DFT results

lutetium-doped GaN, rocksalt phase, doping level 33.3% of cation sites, fully relaxed Ga32Lu16N48 supercell, one special quasi-random structure
functional: GGA-PBEsol
remark: not checked against measurements
lattice constant a: 4.459 Å

non-crystalline SiO2 carrying 4.1 OH per nm² of surface, C atom (bonded to H, O and 2 C) of intact adsorbed AlMe2(OiPr), adsorbed at a surface density of 0.69 × 10¹⁴ per cm²
functional: r2SCAN on r2SCAN+rVV10 geometries
remark: one small patch, and a learned potential made the glass; the surface is metastable, as it has a lower form; at best metastable, as a reacted form is lower
Bader charge of C (ground state): 0.50 e
Bader charge of C (with the core hole, counting its charge): -0.57 e
adsorbate's gain of Bader electrons with the core hole (which overstates the charge transfer): 0.11

SiH3Cl adsorbed on Si-terminated Mo3Si(110)
functional: detailed balance with unit sticking on r2SCAN+rVV10//rev-vdW-DF2
remark: the same calculation in rev-vdW-DF2 missed its lab check on binding energies
log10 of the desorption rate constant in s⁻¹ (200 °C): -0.7
log10 of the desorption rate constant in s⁻¹ (300 °C): 2.4
log10 of the desorption rate constant in s⁻¹ (400 °C): 4.5

bare (110) face of RuAl, C atom (bonded to 3 H and Pt) of intact adsorbed Pt(MeCp)Me3, adsorbed at a surface density of 1.00 × 10¹⁴ per cm²
functional: r2SCAN ΔSCF on r2SCAN+rVV10 geometries
remark: not checked against measurements; partly dissociated, with a bond stretched by over 18%; at best metastable, as a reacted form is lower
core-level C 1s binding-energy shift (relative to C bonded to 3 H and Pt in gaseous Pt(MeCp)Me3, after adding the adsorbate-free surface's work function): -1.04 eV
initial-state part of the C 1s shift (relative to C bonded to 3 H and Pt in gaseous Pt(MeCp)Me3, after adding the adsorbate-free surface's work function): 1.04 eV
final-state (screening) part of the C 1s shift (relative to C bonded to 3 H and Pt in gaseous Pt(MeCp)Me3, after adding the adsorbate-free surface's work function): -2.08 eV